Task: estimate the PW6B95-D3(BJ)//ωB97X-D3(BJ) result for TaH3Br2 + SiH4 → TaH4Br + SiH3Br (gas-phase ligand exchange) (remark: not checked against measurements).
Answer: enthalpy change from reactants to products at 298 K 124.3 kJ mol⁻¹